[r2SCAN+rVV10] one V atom on free-standing monolayer 1H-MoSe2 with O in place of one Se of the upper face, at the transition state for passing through: shortest V-Se distance = 2.31 Å, deformation energy of the sheet = 4.97 eV